formula & symmetry & method & result \\
\hline
Y2Ni2Sn & Immm & r²SCAN & DOS at the Fermi level (SOC included) 0.67 per eV per atom \\
MgIr2Sn & P4/mmm & r²SCAN & DOS at the Fermi level (SOC included) 0.48 per eV per atom \\
tetragonal Fe$_2$NiPt & No. 123 & r²SCAN & DOS at the Fermi level (SOC included) 0.63 per eV per atom; cohesive energy including spin-orbit coupling 4.97 eV atom⁻¹ \\
monoclinic Th$_6$BSe$_3$S$_2$ & No. 12 & r²SCAN & DOS at the Fermi level (SOC included) 0.67 per eV per atom \\
monoclinic CaEu$_2$TaO$_6$ & No. 14 & r²SCAN & DOS at the Fermi level (SOC included) 1.04 per eV per atom \\
tetragonal Ba$_4$BiSe$_2$ & No. 141 & r²SCAN+rVV10 & DOS at the Fermi level (SOC included) 0.42 per eV per atom \\
cubic Pt$_7$Ga & No. 225 & r²SCAN & DOS at the Fermi level (SOC included) 1.07 per eV per atom \\
orthorhombic Nb$_{12}$AuAl$_3$ & No. 47 & r²SCAN & DOS at the Fermi level (SOC included) 1.36 per eV per atom \\
YPt2Al5 & Immm & r²SCAN & DOS at the Fermi level (SOC included) 0.26 per eV per atom; cohesive energy including spin-orbit coupling 4.96 eV atom⁻¹ \\
YbZr2Ru3 & P4/mmm & r²SCAN & DOS at the Fermi level (SOC included) 0.89 per eV per atom \\
tetragonal MgHf$_2$Zn$_2$ & No. 127 & r²SCAN & DOS at the Fermi level (SOC included) 0.69 per eV per atom; cohesive energy including spin-orbit coupling 3.48 eV atom⁻¹ \\
tetragonal Sc$_5$Co$_4$Pt & No. 123 & r²SCAN & DOS at the Fermi level (SOC included) 0.34 per eV per atom; cohesive energy including spin-orbit coupling 4.88 eV atom⁻¹ \\